With GGA-PBEsol, we obtain for the band of the Si-O stretch of O bonded to C and Si (mixed with the symmetric Si-O stretch of O bonded to two Si; O-C stretch of CH3 bonded to O; 2 modes per cell) at the reacting site after the step O-H* + Si(nPr)(OMe)3 → O-Si(OMe)3* + C3H8 on amorphous SiO2 surface carrying 4.1 × 10¹⁴ OH/cm² (A_cell = 1.5 nm²) (remark: such values missed their lab check in r2SCAN+rVV10; one small patch, and a learned potential made the glass; the product may have lower forms) an intensity-weighted mean harmonic frequency of 792 1/cm.